compound; system; method; remark; result
a Ge dangling bond (backed by two Si and one Ge) near the interface of SiO2 on relaxed Si0.5Ge0.5(001); 0.5 Å into the Si0.5Ge0.5 from interface 2, total charge 0, reaction: Ge-H + HCl → Ge-Cl + H2; HISS; "one path at one site in one model; not checked against measurements"; reverse activation energy 1.22 eV
otherwise clean In0.25Ga0.75N(10-10); "reaction Mg(C5H5)2(g) + NH2* → NH(MgC5H5)* + C5H6(g) (exchange with a surface group; the two bonds swap partners) at a surface Ga atom, a neighbouring N bears H, 1.39 nm² cell"; ωB97M-V//r²SCAN+rVV10; "not checked against measurements; a higher saddle may lie on the way; a lower path may exist; crowded by its periodic images; one random arrangement of the alloy; the saddle covers only a later part of the step; the saddle covers only part of the step"; reverse barrier from the adsorbed products 0.52 eV
β-Si3N4(0001) with a mixed termination of 6.0 NH2 nm⁻² and 6.0 NH nm⁻²; etch step (*N)2(*NH)SiCl + HF(g) → (*N)(*NH)SiClF + *NH (HF breaking the Si-N back bond (to *N)), 1.50 nm² surface cell; RPBE//r²SCAN+rVV10; "r2SCAN+rVV10 missed its lab check on barriers; a higher saddle may lie on the way; the saddle covers only a later part of the step; the saddle covers only part of the step"; reverse activation energy 0.39 eV
a Ge dangling bond (backed by three Si) near the interface of SiO2 on relaxed Si0.75Ge0.25(001); 0.5 Å into the Si0.75Ge0.25 from interface 2, total charge 0, reaction: Ge• + NH3 → Ge-NH2 + H; LC-ωPBE; "one path at one site in one model; the bonds that change differ from those named; the released atom ends up bonded, not free; an end point may not be fully relaxed; the products have a lower arrangement; not checked against measurements"; reverse activation energy 0.55 eV
near-interface C dangling bond backed by three Si, SiO2 on the polar faces of 4H-SiC, model 3; 0.8 Å into the 4H-SiC from interface 2, the C face, (000-1), of 4H-SiC against SiO2, total charge 0, reaction: C-H → bare C + H on a nearby anion; r²SCAN; "one path at one site in one model; the end is hardly a minimum; the same calculation in HSE06 missed its lab check"; "reverse activation energy 0.02 eV; energy change of the reaction (products minus reactants) 2.96 eV"
amorphous Si2N2O with 1.7 NH2, 3.4 OH and 3.4 NH per nm²; reaction NH2* + H2S → SH* + NH3 (surface group's replacement), 1.18 nm² supercell; r²SCAN+rVV10; "not checked against measurements; a higher saddle may lie on the way; its edge-sharing tetrahedra may be unusually reactive; one patch of a glass that a learned potential made; the by-product is still bonded"; reverse barrier from the adsorbed products 0.18 eV
α-cristobalite SiO2(101) with 4.9 single silanols per nm²; reaction O-H* + SiMe3(NHSiMe3) + MeNH2 → O-SiMe3* + SiMe3(NH2) + MeNH2 (first ligand exchange), 1.63 nm² cell; RPBE//r²SCAN+rVV10; "r2SCAN+rVV10 missed its lab check on barriers; a higher saddle may lie on the way; a lower path may exist; the saddle covers only a later part of the step; the saddle covers only part of the step"; barrier for the reverse step from an intermediate 0.15 eV
clean Rh(111) surface; etch step CCl4(g) → CCl3 (on 2 Rh) + Cl (on 3 Rh), where the CCl3 is held only through its Cl, with no bond from its C to the surface (CCl4 breaking its C-Cl bond), 0.99 nm² surface cell; r²SCAN+rVV10; "not checked against measurements; a far lower form of the product probably exists; r2SCAN+rVV10's magnetism here may be an artefact"; reverse activation energy 0.58 eV